Computed values

formula	case	theory	remark	result
amorphous Ga2O3 (a-Ga2O3)	O atom (bonded to 3 Ga; 3.57 Å from the defect) at an O vacancy with one H 2.5 Å away (charge -1; as H on metal; the missing O was bonded to 3 Ga; the metals nearest to the vacant site are Ga at 1.1 Å, Ga at 1.6 Å, Ga at 2.5 Å, Ga at 3.1 Å and Ga at 3.4 Å)	HSE06 on r²SCAN geometries	such values missed their lab check; a learned potential made the glass; metals trap two of the electrons	C_Q(¹⁷O) 6.29 MHz
amorphous phase of In-Ga-Zn-O with 5:1:3 cation stoichiometry	O atom (bonded to 2 In, 1 Ga and 1 Zn; 2.63 Å from the defect) at an O vacancy holding one H (charge -1; as H on metal; the missing O was bonded to 2 In, 1 Ga and 1 Zn; nearest metals Ga at 1.8 Å, In at 2.1 Å, In at 2.2 Å, Zn at 2.2 Å and In at 3.5 Å)	HSE06 on r²SCAN geometries	such values missed their lab check; a learned potential made the glass; it may ionize in a larger cell; metals trap two of the electrons, and in HSE06 such forms are almost never as stable as charge +1	C_Q(¹⁷O) -1.65 MHz
amorphous In-Zn oxide (In:Zn = 1:2)	O atom (bonded to 2 In and 2 Zn; 3.92 Å from the defect) at interstitial H (charge -1; as H on metal; nearest metals Zn at 1.7 Å, Zn at 1.8 Å, In at 2.9 Å, Zn at 3.0 Å and Zn at 3.2 Å)	LAK on r²SCAN geometries	such values missed their lab check; a learned potential made the glass; usually not the lowest form at this charge	C_Q(¹⁷O) -2.76 MHz
amorphous indium gallium oxide with an atomic In:Ga ratio of 1:1	O atom (bonded to 3 In and 1 Ga at 1.88 to 2.36 Å) (the lower in coupling of 2 such), defect-free quenched configuration #7	r²SCAN with semicore states	such values missed their lab check; a learned potential made the glass	C_Q(¹⁷O) -2.30 MHz
amorphous phase of In-Ga-Zn-O with 2:1:3 cation stoichiometry	O atom (neighbours Zn at 1.91 Å (which has 4 O), Zn at 1.93 Å (4 O), Zn at 1.96 Å (4 O); 3.11 Å from the defect) at an O vacancy (charge +2; the missing O was bonded to 2 In and 2 Zn; nearest metals Zn at 1.8 Å, In at 2.6 Å, Zn at 2.6 Å, In at 2.7 Å and In at 3.4 Å)	r²SCAN	such values missed their lab check; a learned potential made the glass; includes a lasting rearrangement of the glass	C_Q(¹⁷O) 2.22 MHz; electric-field-gradient (EFG) asymmetry η 0.41
amorphous phase of In-Ga-Zn-O with 3:1:1 cation stoichiometry	O atom (bonded to 2 In and 2 Ga at 1.85 to 2.45 Å), defect-free quenched configuration #5	LAK on r²SCAN geometries	such values missed their lab check; a learned potential made the glass; the sign means little, as η is near 1	C_Q(¹⁷O) -2.75 MHz
amorphous In-Ga oxide (In:Ga = 2:1)	O atom (bonded to 2 In and 1 Ga; 3.97 Å from the defect) at an O vacancy (charge 0; the missing O was bonded to 4 In; nearest metals In at 1.8 Å, In at 2.1 Å, In at 2.3 Å, In at 2.7 Å and Ga at 3.7 Å)	r²SCAN	such values missed their lab check; a learned potential made the glass	C_Q(¹⁷O) 5.17 MHz; electric-field-gradient (EFG) asymmetry η 0.31
amorphous gallium zinc oxide with an atomic Ga:Zn ratio of 2:1	O atom (bonded to 1 Ga and 2 Zn; 2.41 Å from the defect) at interstitial H (charge -1; as H on metal; nearest metals Zn at 1.6 Å, Zn at 1.7 Å, Zn at 2.8 Å, Ga at 3.0 Å and Zn at 3.1 Å)	r²SCAN	such values missed their lab check; a learned potential made the glass; usually not the lowest form at this charge	C_Q(¹⁷O) 6.03 MHz; electric-field-gradient (EFG) asymmetry η 0.68